* AuZn<sub>3</sub> (Pm-3m): DFT (PBEsol) mean Fermi velocity 12.96 10⁵ m/s